DFT results

## Os$_{2}$RbS$_{6}$ in Fd$\bar{3}$m, No. 227
PET-OMat-S (machine-learned potential) results
polycrystalline P-wave velocity: 4.449 km/s
polycrystalline transverse sound velocity: 2.459 km/s
θ$_{D}$ from the mean sound velocity: 279.2 K